* Ba2PdPH (P21/m, #11): DFT (PBEsol) atomic volume 24.5 Å³/atom